When C8H3B2Br4MnO3 [P-1] is calculated with r²SCAN+rVV10, the energy separation ΔE to the next valence band is 0.00 eV.

When rubidium dichloroiodide [R-3m] is calculated with r²SCAN+rVV10, the energy separation ΔE to the next valence band is 0.36 eV.